crystal  system  theory  remark  result
interface model 4 of SiO<sub>2</sub> on Si(001)  Si dangling bond (backed by three Si, a model of the Pb1 centre) near the interface, 0.8 Å into the Si from interface 2  HSE06  one site in one model; one charge is only metastable; this method failed its lab check  vertical (Franck–Condon) transition level from charge state +1 to 0, above E<sub>V</sub> of Si 0.25 eV; E<sub>rel</sub> (q: +1 → 0, after the vertical transition) 0.32 eV; vertical (Franck–Condon) transition level from charge state 0 to +1, above E<sub>V</sub> of Si -0.26 eV; E<sub>rel</sub> (q: 0 → +1, after the vertical transition) 0.19 eV; ΔQ (+1/0) 2.6 amu^½ Å
gas-phase reaction HfCl3(NHEt) → HfCl3 + NHEt  -  PBE0-D3(BJ)  -  r(Hf-N), leaving ligand, reactant geometry 1.971 Å; Σ(Wiberg-Mayer bond orders) to the leaving ligand 1.15; relaxed bond force constant k<sub>relaxed</sub> for the bond that dissociates 380 N/m; q<sub>Bader</sub>(LG), reactant (LG = leaving group) -0.50 e; electronic dissociation energy to frozen fragments 451 kJ mol⁻¹
hydroxylated (101) surface of α-cristobalite SiO<sub>2</sub> with 4.9 single silanol groups nm⁻²  etch step (*CH2)2(*O)SiF + H(g) → (*CH2)(*O)SiF• + *CH3 (H• breaking the Si-C back bond, from the C side; CH2 in place of two of the site's O neighbours), 1.63 nm² cell  rev-vdW-DF2//r2SCAN+rVV10  not checked against measurements  E<sub>ads</sub> of the reactant prior to reaction (more negative = stronger binding) -0.07 eV
SiH(CH<sub>3</sub>)<sub>3</sub>* on Ru(0001)  -  RPBE//rev-vdW-DF2  the same calculation in rev-vdW-DF2 missed its lab check  adsorption energy, with more negative values meaning stronger binding 0.35 eV; ΔE<sub>f</sub> (vs. CH<sub>4</sub>(g), SiH<sub>4</sub>(g), H<sub>2</sub>(g)) 1.34 eV
NiSi<sub>2</sub>  open [11-2] step on the (111) surface, fluorite structure, unreconstructed, terrace ending in a whole Si-Ni-Si layer, one layer high, from the vicinal (132) surface with terraces 7.6 Å wide, second lowest-energy edge termination in PBEsol at midway chemical potentials, whose least coordinated atom is Si with 5 neighbours, with 1 more Si atom per period than the crystal and its terraces would have  PBEsol  the same calculation in r2SCAN+rVV10 missed its lab check  formation energy per step period at the center of the chemical potential range bounded by the pure elements 1230 meV; step formation energy β per unit length (chemical potentials halfway between the elemental limits) 186.3 meV/Å; E<sub>step</sub> per period (Ni-rich, μ_Ni = μ of pure Ni) 1568 meV; E<sub>step</sub> per period (Si-rich, μ_Si = μ of pure Si) 892 meV
Si(110), with one H on each top Si atom  etch step (*Si)(*SiH)2SiH + HF(g) + H2O(g) → (*Si)(*SiH)2SiF + H2(g) + H2O(g) (HF replacing H, with H2O as the proton's relay), 1.25 nm² cell  HSE06-D3(BJ)//r2SCAN+rVV10  r2SCAN+rVV10 missed its lab check on barriers  activation energy E<sub>a</sub> with respect to the adsorbed reactant state 1.36 eV; transition-state energy relative to the separated reactants 0.71 eV; backward barrier from the surface-bound products 1.82 eV
romarchite (SnO)  H<sub>i</sub> defect, charge +1, atom: O with 1 H at 0.99 Å and 3 Sn at 2.24 to 2.34 Å, 1.0 Å from the defect  PBEsol ΔSCF on r2SCAN geometries  such values missed their lab check  O 1s core-level shift relative to the perfect crystal 1.46 eV
Ta(NMe2)5 adsorbed on hydroxylated anatase TiO2(001), with 4.7 terminal OH per nm²  coverage 0.78 per nm², intact  HSE06-D3//r2SCAN+rVV10  not checked against measurements; the gap nearly closes, so it's sensitive to the cell and method; the real surface's reconstruction is left out; at best metastable, as a reacted form is lower in r2SCAN+rVV10  E<sub>ad</sub> (negative values indicate attraction to the surface) -1.10 eV
NH<sub>2</sub>⁻ + IrF fragmentation channel in DEA to gaseous IrF(NH<sub>2</sub>)  -  CCSD(T)//ωB97X-D3(BJ)  not checked against measurements; includes a large, rough spin-orbit shift; a ground state's spin is unsure  minimum energy thermochemically required for the reaction at 0 K 3.11 eV
freestanding (111)-oriented ZrO<sub>2</sub> thin film 5 cation layers thick, cut from the ferroelectric orthorhombic Pca2_1 phase  polar axis c, with 6 H2O taken up on each face per 46 Å² cell  PBEsol on r2SCAN+rVV10 geometries  not checked against measurements  E<sub>rel</sub> of the parent crystal (reference: bulk monoclinic P21/c) 52.3 meV per cation
a free-standing (111) film of 5 cation layers cut from polar orthorhombic (Pca21) HfO2  polar axis c, with 3 HCl taken up on each face per 45 Å² cell  one-shot HSE06 on r2SCAN+rVV10 orbitals and geometries  not checked against measurements; sensitive to the arrangement of H; the k-mesh can miss a band edge  surface ionization energy at the positive end of the polarization 6.87 eV; ionisation energy I of the surface with negative bound charge 8.56 eV; EA of the positively polarized surface 2.89 eV; E<sub>vac</sub> − E<sub>CBM</sub> at the negative polar face 4.59 eV; calculated band-gap energy (counting any surface states) 3.98 eV
bare W(110)  reaction thiophene → C4H3S* + H* (by C-H scission), 1.13 nm² cell  RPBE//r2SCAN+rVV10  r2SCAN+rVV10 missed its lab check on barriers  reaction barrier from the adsorbed state 0.89 eV; transition-state energy relative to the separated reactants -0.43 eV
a-InGaO (In:Ga = 3:1)  Ga atom (bonded to 4 O; 2.39 Å from the defect) at interstitial H (charge -1; as H on metal; nearest metals In at 1.8 Å, In at 2.0 Å, Ga at 2.4 Å, In at 2.9 Å and In at 3.5 Å)  r2SCAN  such values missed their lab check; a learned potential made the glass; usually not the lowest form at this charge; includes a lasting rearrangement of the glass  C_Q(⁷¹Ga) -13.0 MHz; asymmetry parameter of the nuclear quadrupole interaction 0.79
Ir(C<sub>2</sub>H<sub>4</sub>)<sub>2</sub>* → Ir(C<sub>2</sub>H<sub>4</sub>)* + C<sub>2</sub>H<sub>4</sub>* on Ir(211)  -  r2SCAN+rVV10//rev-vdW-DF2  this method puts whole depositions too far uphill  energy change of the surface reaction, each species adsorbed on its own -0.77 eV
gas-phase reaction HfI4 + cyclo[OSiH2OSiH2] → Hf(OSiH2OSiH2I)I3  second reactant: a molecular model of a siloxane ring of two Si; surface modeled: silica  transition-state theory with Eckart tunneling on r2SCAN-D4//ωB97X-D3(BJ)  not checked against measurements; overstated, as the saddle lies below the reactants  log10 of the bimolecular rate constant in cm³/(molecule·s) at 100 °C (high-pressure limit) -9.9; log10 of the bimolecular rate constant in cm³/(molecule·s) at 200 °C (high-pressure limit) -10.5; log10 of the bimolecular rate constant in cm³/(molecule·s) at 300 °C (high-pressure limit) -11.1; log10 of the bimolecular rate constant in cm³/(molecule·s) at 400 °C (high-pressure limit) -11.5
gas-phase dissociative ionization e⁻ + SiMeI3 → SiI3 + CH3⁺ + 2 e⁻  -  B2GP-PLYP-D3(BJ)//ωB97X-D3(BJ)  not checked against measurements  minimum energy thermochemically required for the reaction at 0 K 13.30 eV